## ZrV2C2 (R-3m)
r2SCAN+SOC results
ΔE_f: -0.7 eV/atom

## Ta4GaGeC2 (P-6m2)
PET-OMat-S (machine-learned potential) results
ΔE_f: -0.5 eV/atom

## Au2Cd3 (R-3m)
hybrid DFT (HSE06) results
ΔE_f: -0.1 eV/atom

## HfVS2Te2 (P-6m2)
rVV10 results
ΔE_f: -0.9 eV/atom

## ZrV5 (Cmmm)
PET-OMat-S (machine-learned potential) results
ΔE_f: 0.1 eV/atom

## Ge2P2Te5 (P-3m1)
r2SCAN+rVV10+SOC results
ΔE_f: 0.1 eV/atom

## Y3HfAl8 (P3m1)
DFT-PBEsol results
ΔE_f: -0.5 eV/atom

## orthorhombic copper cadmium germanium sulfide
r2SCAN+D3(BJ)-ATM results
ΔE_f: -0.6 eV/atom

## Zr2In2N (R-3m)
hybrid DFT (HSE06) results
ΔE_f: -0.9 eV/atom

## Ga4P2BiSb (P-4m2)
MS0 results
ΔE_f: -0.1 eV/atom

## Zn5Ag3Al4 (Cm)
hybrid DFT (HSE06) results
ΔE_f: 0.0 eV/atom

## NaBaCaAgBr6 (R3)
DFT-PBEsol results
ΔE_f: -1.7 eV/atom

## SnGe5 (P-4m2)
r2SCAN+rVV10 results
ΔE_f: 0.0 eV/atom

## Cs2CdSe2 (Ibam)
r2SCAN+D3(BJ)-ATM results
ΔE_f: -1.2 eV/atom

## Hf3Te5Se (R3)
rev-vdW-DF2 results
remark: doubtful: it includes the strain energy of another functional's geometry
ΔE_f: -0.9 eV/atom

## Li2AlBSe4 (I-4)
PET-OMAD-S (machine-learned potential) results
ΔE_f: -0.8 eV/atom